First-principles data

| crystal | space group | method | unscreened plasma frequency [eV] | r.m.s. Fermi speed [×10⁵ m/s] | electrical resistivity times electron MFP [×10⁻¹⁶ Ω m²] | ω_p,min [eV] | plasma frequency along the direction where it is highest [eV] | ρλ along the most favorable axis [×10⁻¹⁶ Ω m²] |
|---|---|---|---|---|---|---|---|---|
| TiCrSi2 | Pbam | DFT-r2SCAN | 1.74 | 1.65 | 29.6 | 1.64 | 1.79 | 28.1 |
| Ti3RuRh2 | P4/mmm | DFT-r2SCAN | 4.62 | 3.54 | 8.64 | 3.25 | 5.17 | 6.92 |